* Mg8YZn4 (C2/m): r2SCAN-L electronic density of states near the Fermi level (within about 0.4 eV) 0.340 states/eV per atom
* Al5NP3As (Imm2), (100) surface, 3.8 Å thick: DFT (LDA) electron affinity (EA) 4.23 eV
* Ba2SrCl6 (Immm): HISS calculated minimum direct energy gap 7.395 eV
* TaPd2 (Immm), (010) surface, 5.8 Å film: PBEsol+DMFT largest long-lived d-shell local moment in the paramagnetic state 0.025 Bohr magnetons, maximum equal-time d-shell moment 0.837 Bohr magnetons, quasiparticle mass enhancement 1/Z 1.017